DFT results

crystal & system & method & remark & q(EF = E_VBM), a-InGaZnO4 [e] & q at EF = E_CBM of amorphous InGaZnO4 [e] \\
\hline
vacant O site near the boundary between non-crystalline Al2O3 and non-crystalline InGaZnO4 & 6.6 Å into the amorphous InGaZnO4 from interface 2 & hybrid DFT (HSE06) & one site in one model; shallow levels aren't counted; includes a wider rearrangement of the stack; a lower structure may be missing & 2 & 0.00 \\
oxygen vacancy with incorporated nitrogen near the interface between amorphous SiO2 and the amorphous InGaZnO4 beneath it & 0.3 Å into the amorphous SiO2 from interface 1 & hybrid DFT (HSE06) & one site in one model; shallow levels aren't counted; the passivant doesn't stay bonded at the defect; a nearby site is lower; a lower state of another sort isn't counted; includes a wider rearrangement of the stack; its depth differs with its charge & 4 & -1 \\